Calculated properties

* N in-diffusion saddle point at the (0001)-oriented Ru surface, the most weakly bound atom of an adsorbed layer of 5.2 N atoms/nm² (3 per cell), with the others left on the surface, between its most stable site on the surface and that up to 2.15 Å deep: rev-vdW-DF2 Δz of N from the topmost clean-surface atoms (positive outward) -0.77 Å, shortest N–Ru distance 1.83 Å, minimum separation between this N and the remaining N adatoms 2.75 Å, q_Bader(N) -0.89 e
* TiSi(210) slab with one N atom substituted at the Si site 5.0 Å below its Si/Ti-terminated surface, axes b < c < a: rev-vdW-DF2 Δz of N from the topmost clean-surface atoms (positive outward) -5.17 Å, off-site relaxation distance of nitrogen 0.70 Å, shortest N–Ti distance 1.93 Å, q_Bader(N) -1.55 e, maximum relaxation distance of any host atom 0.42 Å
* subsurface nitrogen occupying an interstitial position in Ta(110), 1.6 N atoms/nm², most stable site 2.15 to 4.3 Å deep: rev-vdW-DF2 Δz of N from the topmost clean-surface atoms (positive outward) -3.38 Å, shortest N–Ta distance 2.03 Å, q_Bader(N) -1.69 e
* N in place of one Si atom 5.1 Å below the Si-terminated C49-TiSi2(021) surface, axes a < c < b, N relaxes off the site: rev-vdW-DF2 (remark: the real surface would probably be partly covered by its own adatoms) Δz of N from the topmost clean-surface atoms (positive outward) -4.29 Å, off-site relaxation distance of nitrogen 1.82 Å, shortest N–Si distance 1.85 Å, shortest N–Ti distance 1.95 Å, q_Bader(N) -1.90 e, maximum relaxation distance of any host atom 0.35 Å